Within r2SCAN on r2SCAN+rVV10 geometries, an F atom (bonded to Si; one of 2 alike) of intact adsorbed SiF2 on α-cristobalite SiO2(101) with 2.4 OSiMe3 and 2.4 OH per nm² (coverage 0.61 per nm²) (remark: one of several forms of this termination; at best metastable, as a reacted form is lower) is found to have a Q_Bader of F (ground state) of -0.87 e, a q_Bader(F) with the core hole (hole charge included) of -0.06 e, a core-hole-induced increase in the adsorbate's Bader electron count (overestimates CT) of 0.13 and a peak-to-peak variation of the initial-state fluorine 1s shift among like atoms of 0.21 eV.
The band of the bend of CH bonded to two C and Hf (the 5th highest in wavenumber of 6 such; 4 modes per cell) at the reacting site after the step O-H* + HfCp2Cl2 → O-Hf(C5H5)2Cl* + HCl on hydroxylated monoclinic HfO2(-111), with 2.3 terminal OH and 2.3 bridging OH per nm² (1.3 nm² cell) was studied in PBEsol (remark: not checked against measurements; the product may have lower forms), where its absolute IR intensity A per cell (E-field perpendicular to the surface) equals 2.8 km/mol.
An O atom (bonded to 1 H at 0.98 Å and 2 Al at 1.85 to 1.89 Å; bonded to the added H; 5.1 Å into the amorphous Al2O3 from the interface at the N face (000-1) of GaN) at interstitial H (charge +1; 5.3 Å into the amorphous Al2O3 from the interface at the N face (000-1) of GaN) in a stack of Al2O3 on GaN(0001) was studied in HSE06 ΔSCF (remark: atoms' shifts narrowly missed their lab check; one small model of the interface; the glass has partly ordered; includes a wider rearrangement of the stack), where its ΔBE(O 1s) vs. the interior mean of defect-free amorphous Al2O3 equals 1.53 eV.
Within HISS, carbon on the oxygen site with added fluorine near the interface of a-Al2O3 on a-InGaZnO4 (in the amorphous InGaZnO4, 1.2 Å away from interface 1) (remark: one site in one model; one charge is only metastable; the glass itself may hold the carrier; includes a wider rearrangement of the stack; its depth differs with its charge; the same calculation in HSE06 missed its lab check) is found to have a defect level (0/-1) above EV of a-InGaZnO4 of 3.70 eV.
A Ti atom (bonded to 4 Br, and to 3 O of the surface) of intact adsorbed TiBr4 on pristine α-Al2O3(0001) (adsorption density 0.73 nm⁻²) was studied in r2SCAN ΔSCF on r2SCAN+rVV10 geometries (remark: not checked against measurements; partly dissociated, with a bond stretched by over 18%; less sure, as electrons probably drifted into a level that the hole pulls down; less sure for a transition metal in a compound), where its EB(Ti 2p3/2) − EB(Ti 2p3/2 of Ti bonded to 4 Br in gas-phase TiBr4) equals -1.04 eV and its final-state relaxation contribution to the Ti 2p3/2 chemical shift from titanium bonded to 4 bromine atoms in the free TiBr4 molecule equals -1.49 eV.
Within rev-vdW-DF2//r2SCAN+rVV10, the etch step (*Si)2(*SiBr)SiBr + Cl2(g) → (*Si)2SiBrCl + *SiBrCl (Cl2 breaking the Si-Si dimer bond) on Si(100)-(2×1), with one Br on each dimer atom (1.18 nm² cell) (remark: not checked against measurements) is found to have a binding energy of the reactant to the surface (negative if bound) of -0.21 eV and a reaction energy from separated reactants to product of -0.95 eV.
Within PW6B95-D3(BJ)//ωB97X-D3(BJ), the gas-phase abstraction Ru(acac)3 + OH → Ru(CH3C(O)CHC(CH2)O)(acac)2 + H2O (acac: acetylacetonate) (remark: the same calculation in ωB97M-V missed its lab check on activation energies) is found to have a 298 K activation enthalpy for the triplet channel measured from the separated-reactant asymptote of -21.3 kJ/mol.
Within TASK, an interstitial H atom close to the interface between SiO2 and Si(001) (model no. 2) (d = 1.3 Å into Si from interface 1, 2-fold Si coordination for q = +1, 1-fold for q = -1) (remark: one site in one model; the same calculation in HSE06 missed its lab check) is found to have a trap energy ET − EV for the +1/0 transition, referenced to the Si valence band of 0.36 eV and a trap energy ET − EV for the 0/-1 transition, referenced to the Si valence band of 0.65 eV.
Within ωB97X-D3(BJ), the encounter complex for gas-phase conversion of WH2(O)F2 and AlH3 into WH3(O)F and AlH2F by ligand exchange (spin-zero state) is found to have an Al–F distance (bond formed in the reaction) of 3.89 Å and a Mayer bond order of the Al–F bond formed in the reaction of 0.00.
Within binary-encounter-Bethe (BEB) theory on G0W0 levels//ωB97X-D3(BJ), gaseous Ge2H4 (name: digermene) (remark: not checked against measurements) is found to have an E(σ_max) for electron-impact ionization of 51 eV.
A pair made of chlorine at the oxygen position and calcium at the zirconium position (Cl_O–Ca_Zr) in m-zirconium dioxide (q = -2, S = 1/2, 3-fold coordinated O site with a mean Zr–O distance of 2.09 Å, approximate C1 symmetry) was studied in HSE06, where its total calcium spin population equals 0.00 electrons, its total chlorine spin population equals 0.01 electrons, its total oxygen spin population equals 0.28 electrons and its total zirconium spin population equals 0.71 electrons.
MoO2(acac)2* → MoO(acac)2* + O* on Mo(110) with 24.0 B/nm² preadsorbed (1.75 nm² cell, acac: acetylacetonate) was studied in r2SCAN+rVV10//rev-vdW-DF2 (remark: the same calculation in rev-vdW-DF2 missed its lab check on clean surfaces' barriers; the barrier may be too high, as the path starts above the reactants' lowest state; the search may have missed a lower arrangement of the layer; it binds differently on the clean surface), where its coverage-induced shift of the transition-state energy from its clean-surface value, both relative to the gas phase equals 4.73 eV.
A Ga atom (neighbours O at 1.82, 1.92, 1.95, 2.00 and 2.02 Å; nearest metal Ga at 2.78 Å; 6.78 Å from the defect) at an O vacancy holding one H (charge 0; as H on metal; the missing O was bonded to 2 In, 1 Ga and 1 Zn; nearest metals Ga at 1.8 Å, Zn at 2.0 Å, In at 2.3 Å, In at 3.6 Å and In at 3.7 Å) in amorphous InGaZnO4 (cooled at 270 K/ps) was studied in r2SCAN (remark: not checked against measurements; a learned potential made the glass; this method's Ga and In couplings were 30 to 70% too small in two measured radicals; the isotropic part lacks core polarization; this form is never the stable one in HSE06), where its ⁶⁹Ga isotropic hyperfine coupling constant equals 75.9 MHz, its principal hyperfine parameter Aii(⁶⁹Ga), smallest by absolute value equals 72.2 MHz, its principal value of A(⁶⁹Ga) with the second-largest magnitude equals 72.5 MHz and its largest-magnitude principal value of the ⁶⁹Ga hyperfine tensor equals 82.9 MHz.
the reactant complex of the gas-phase protolysis ScBr2I + HI → ScBrI2 + HBr (singlet) was studied in PBE0-D3(BJ)//ωB97X-D3(BJ) (remark: not checked against measurements), where its relative enthalpy at 298 K (vs. separated reactants) equals -60.3 kJ/mol.
an O vacancy with added 2 H near the interface of La-doped HfO2/SiO2 on Si(001) (interface 2 (first one between SiO2 and HfO2), 0.2 Å into a-HfO2) was studied in r2SCAN (remark: one site in one model; includes a wider rearrangement of the stack; a lower structure may be missing; the passivant doesn't stay bonded at the defect; its depth differs with its charge; not checked against measurements), where its binding energy (positive if bound) relative to 2 separate atoms of interstitial H 4.2 Å into the amorphous HfO2 (Fermi level at the VBM of Si) equals -0.23 eV.
Within binary-encounter-Bethe (BEB) theory on Hartree-Fock orbitals with an ωB97M-V threshold, gaseous CF2I (name: difluoroiodomethyl radical) (remark: this method missed its lab check) is found to have a peak total electron-impact ionisation cross-section of 7.92 Å².
Within ωB97M-V/SMD//B3LYP-D4 with no outer waters, the aqueous conversion of [Sn(H3SiO4)2(H2O)2] (seesaw, singlet, ligand bound by 2 O, protonated at O ×6) to [Sn(H3SiO4)2(H2O)] (trigonal pyramidal, singlet, ligand bound by 2 O, protonated at O ×6) (balanced by liquid water; ligand, in any protonation state: silicate) (remark: not checked against measurements) is found to have a standard free energy change ΔG° at 25 °C of -3.1 kJ/mol.
gaseous ReH (name: rhenium monohydride) was studied in binary-encounter-Bethe (BEB) theory on G0W0 levels//ωB97X-D3(BJ) (remark: not checked against measurements), where its total electron impact ionisation cross-section at 8 eV equals 0.260 Å², its total electron impact ionisation cross-section at 10 eV equals 0.830 Å², its total electron impact ionisation cross-section at 12 eV equals 1.80 Å², its total electron impact ionisation cross-section at 15 eV equals 3.27 Å², its total electron impact ionisation cross-section at 20 eV equals 5.07 Å² and its total electron impact ionisation cross-section at 30 eV equals 6.90 Å².
N on O's site next to N on O's site in rutile GeO2 (space group P42/mnm) (charge -1, spin 1/2, about C1 symmetry, nucleus: O with 3 Ge at 1.86 to 2.00 Å, 2.68 Å from the atom with the most spin) was studied in HSE06, where its isotropic ¹⁷O HFCC equals -3.23 MHz, its ¹⁷O dipolar hyperfine coupling T (A∥ = a_iso + 2T) equals -2.62 MHz, its e²qQ/h for ¹⁷O equals 7.90 MHz, its EFG asymmetry parameter η equals 0.06, its atomic spin population (Voronoi partitioning) equals 0.013 electrons and its local p-channel spin population (PAW-sphere projection) equals 0.010 electrons.
an isolated Al adatom at the B-type step (triangular microfacet) on Ru(0001) was studied in transition-state theory on RPBE with PBEsol's prefactor (remark: the same calculation in r2SCAN+rVV10 missed its lab check on barriers), where its jump rate per path over the step edge to the lower terrace at 25 °C equals 1600 s⁻¹, its jump rate per path over the step edge to the lower terrace at 100 °C equals 120000 s⁻¹, its jump rate per path over the step edge to the lower terrace at 250 °C equals 1.8e+07 s⁻¹ and its jump rate per path over the step edge to the lower terrace at 400 °C equals 2.7e+08 s⁻¹.
Within r2SCAN, substitutional Cu on the Zn site at the Zn-core 30° Shockley partial in cubic ZnSe (zinc selenide) (space group F-43m) (Burgers vector 1/6⟨112⟩, line along ⟨110⟩, glide plane (111), core structure: glide set, unreconstructed, one defect per 16.0 Å of line) (remark: this method missed its lab check in Si; includes the potential of a charged line, which depends on the cell) is found to have a dislocation binding energy for a Fermi level 0.57 eV above the valence band maximum, positive if attractive of 0.85 eV and a dislocation binding energy for a Fermi level 1.56 eV above the valence band maximum, positive if attractive of 0.85 eV.
An O atom (bonded to 1 Ga and 2 Zn at 1.84 to 1.97 Å) in a-InGaZnO (In:Ga:Zn = 3:2:1) (undefected host, quenched structure no. 8) was studied in r2SCAN (remark: such values missed their lab check; a learned potential made the glass), where its C_Q(¹⁷O) equals -4.38 MHz and its EFG asymmetry parameter η equals 0.61.
the aqueous cleavage of the Ge-H bond of Ge(SiH3)3-H (a cluster model of SiGe) by water (helped by H3PO4) (3 further explicit waters, etchant at 1 mol/L, direct path with no adduct) was studied in ωB97M-V/SMD//B3LYP-D4 (remark: this method missed its lab check; ωB97M-V's barriers for Ge and SiGe are far above those from measured etch rates), where its contribution of the gas-phase electronic energy to Δ‡G at T = 25 °C equals 66.1 kJ/mol, its contribution of implicit solvation to the free energy of activation at 25 °C equals 32.3 kJ/mol, its ΔZPE term of the free-energy barrier ΔG‡ at 25 °C equals -3.2 kJ/mol, its thermal enthalpy term in the activation free energy at 25 °C equals 1.2 kJ/mol and its −TΔ‡S (25 °C) equals 53.9 kJ/mol.
Iridium at the magnesium position (Ir_Mg) in orthorhombic ZnMgO2 (space group Pmc2_1) (atomically ordered alloy) was studied in r2SCAN (remark: this charge state isn't settled), where its dNN(Ir–O) at q = -1 equals 1.93 Å and its off-centre displacement of the Ir atom at charge -1 equals 0.75 Å.
the reactant complex of the gas-phase reaction Ru(cyclo[CHCHCHCHN])(EtCp) + Si(O)(OSiH3)3 → Ru(cyclo[C(CHCH3)CHCHCHCH])(cyclo[CHCHCHCHN]) + Si(OH)(OSiH3)3 (doublet; second reactant: a molecular model of a non-bridging oxygen, which is an Si-O radical; surface modeled: silica) was studied in PBE0-D3(BJ)//ωB97X-D3(BJ) (remark: not checked against measurements), where its relative enthalpy at 298 K (vs. separated reactants) equals -118.0 kJ/mol.
Within HSE06, B on Ga's site next to Ca on Ga's site in wurtzite GaN (space group P63mc) (net spin 1 μB at charge 0 and 0 μB at charge -1) is found to have a (0/1−) CTL above the VBM of 1.05 eV and a (0/1−) CTL below the CBM of 2.16 eV.
Within r2SCAN, an O atom (bonded to 3 Ga; 3.92 Å from the defect) at interstitial H (charge +1; as a hydroxyl; nearest metals Ga at 2.3 Å, Ga at 2.4 Å, Ga at 2.7 Å, Ga at 2.9 Å and Ga at 3.0 Å) in amorphous gallium zinc oxide with an atomic Ga:Zn ratio of 5:1 (remark: such values missed their lab check; a learned potential made the glass) is found to have a C_Q(¹⁷O) of 4.57 MHz and an EFG asymmetry parameter η of 0.53.
Within ωB97M-V/SMD//B3LYP-D4, the second intermediate in the aqueous oxidation of the Si-Ge bond of SiH2(OH)-GeH3 (a cluster model of SiGe) by H2O2 with F⁻ (3 further explicit waters, etchant at 1 mol/L, its parts already together, multistep oxidation; at this point: adduct) is found to have a Si-Ge WBO (bond to leaving group) of 0.95, a charge of the central Si in Knizia's intrinsic atomic orbital scheme of 0.88 e and a charge of the departing Ge atom in the intrinsic atomic orbital basis of 0.17 e.
A surface Cu atom (bonded to 8 Cu, and to Si of the adsorbate; level with the adsorbate-free surface's top heavy atom; one of 2 alike) beside the adsorbed product of the step SiH2Cl2 → SiH2Cl* + Cl* on adsorbate-free Cu(100) (adsorption density 0.99 nm⁻²) was studied in PBEsol ΔSCF on r2SCAN+rVV10 geometries (remark: its lab check passed, but had no case like this; the product may have lower forms), where its Cu 2p3/2 core-level binding energy (CLBE, Fermi-level reference, aligned to one measured peak) equals 932.84 eV and its copper 2p3/2 core-electron binding energy shift (ΔCEBE) from the same level in the substrate equals 0.03 eV.
Within ωB97X-D3(BJ), gaseous Sc(HCOO)(MeCp)2 is found to have a dipole moment of 0.12 D.
the aqueous cleavage of the In-O bond of In(OH)2(H2O)-OSn(OH)3 (a cluster model of an oxide of In, Ga, Zn or Sn, such as IGZO or ITO) by acid hydrolysis with H3O⁺ (3 additional explicit water molecules, 1 M etchant, hydrolysis) was studied in r2SCAN-D4/SMD//B3LYP-D4 (remark: this method missed its lab check; includes the metal's uptake of water; the metal may hold too few waters; forms with a further bridge, which can be much lower, were left out), where its G(product complex) − G(separated reactants) at 25 °C equals -102.1 kJ/mol.
A pair made of scandium at the magnesium position and fluorine at the oxygen position (Sc_Mg–F_O) in periclase (magnesium oxide) (charge 0, spin 1, about Cs symmetry, nucleus: O with 6 Mg at 2.06 to 2.14 Å, 3.62 Å from the atom with the most spin) was studied in HSE06 (remark: the ground state is unsure), where its isotropic ¹⁷O HFCC equals -50.3 MHz, its ¹⁷O dipolar hyperfine coupling T (A∥ = a_iso + 2T) equals -2.98 MHz, its e²qQ/h for ¹⁷O equals 0.35 MHz, its EFG asymmetry parameter η equals 0.48, its atomic spin population (Voronoi partitioning) equals 0.055 electrons and its l = 0 projected spin population in the atom's PAW sphere equals 0.011 electrons.